Calculated properties

Q: What does HSE06 give for interstitial W in B4C [Cm]?
A: The distance from the W atom to its nearest neighbour, C (charge +2) is 1.92 Å, the distance from the W atom to its nearest neighbour, B (charge +1) is 1.97 Å, the distance from the W atom to its nearest neighbour, B (charge 0) is 1.97 Å, the distance from the W atom to its nearest neighbour, B (charge -1) is 1.98 Å, the distance from the W atom to its nearest neighbour, B (charge -2) is 2.00 Å and the distance from the W atom to its nearest neighbour, B (charge -3) is 1.98 Å.